Calculated properties

bcc Cr by r2SCAN meta-GGA -> C_abs/V of a small sphere in water (400–700 nm) 7.9 μm²/μm³, C_abs/V of a small sphere in water (700–1350 nm) 2.5 μm²/μm³
ScMg2SnC [P4/mmm] by r2SCAN meta-GGA -> C_abs/V of a small sphere in water (400–700 nm) 20 μm²/μm³, C_abs/V of a small sphere in water (700–1350 nm) 8.1 μm²/μm³